First-principles data

Zr3Pd4 (space group R-3)
functional: r2SCAN-L
density of states within about 0.4 eV of the Fermi level: 0.799 states/eV per atom

KSrNb$_{2}$O$_{6}$ (space group Cmmm), boron replacing oxygen (site 2 of 2), 1 in every 18 substituted
functional: HSEsol
density of states within about 0.4 eV of the Fermi level: 0.082 states/eV per atom

tungsten digermanide (space group I4/mmm), hafnium replacing tungsten, 1 in every 9 substituted
functional: revTPSS
density of states within about 0.4 eV of the Fermi level: 0.289 states/eV per atom

MoCrAs$_{2}$P$_{2}$ (space group Cm)
functional: LDA
density of states within about 0.4 eV of the Fermi level: 0.425 states/eV per atom